{"compound": "amorphous Si3N4 with 4.3 NH2 and 4.3 NH per 100 Å² of surface", "system": "reaction N-H* + Ru(EtCp)2 → N-Ru(EtCp)* + EtCpH (Ru(EtCp)2 = bis(ethylcyclopentadienyl)ruthenium) at a full inhibitor layer of pinacolborane (bound by HBpin + H* → BC6H12O2* + H2; 1.7 per nm²), cell footprint 1.16 nm²", "method": "r2SCAN+rVV10", "remark": "one patch of a glass that a learned potential made; the slab has a lower form", "H–C distance between the reacting atoms in the transition state [angstrom]": 1.26, "Ru–N distance between the reacting atoms in the transition state [angstrom]": 2.15, "N–H distance between the reacting atoms in the transition state [angstrom]": 1.47, "shortest of the 5 reacting Ru–C distances at the transition state [angstrom]": 2.21, "d(Ru–C)_TS, longest of 5 reacting pairs [angstrom]": 3.41}
{"compound": "Si0.5Ge0.5(100)-(2×1), with one H on each dimer atom", "system": "reaction Si-H* + MoCl5 → Si-Cl* + MoHCl4, 1.22 nm² cell", "method": "HSE06-D3(BJ)//r2SCAN+rVV10", "remark": "not checked against measurements; one random arrangement of the alloy", "ΔEr for forming the adsorbed products from the non-interacting reactants [eV]": -1.24, "overall reaction energy, separated reactants to separated products [eV]": -0.38, "product desorption energy [eV]": 0.86}